{"formula": "NaCl-type CaS", "case": "uniaxial [001] strain of +1.2%", "xc": "PBEsol on HSE06 bands+SOC", "orientation-averaged electron mobility at 300 K [cm²/(V s)]": 77.88, "electron mobility along the stress direction at 300 K [cm²/(V s)]": 79.78, "average electron mobility perpendicular to the stress at 300 K [cm²/(V s)]": 76.93}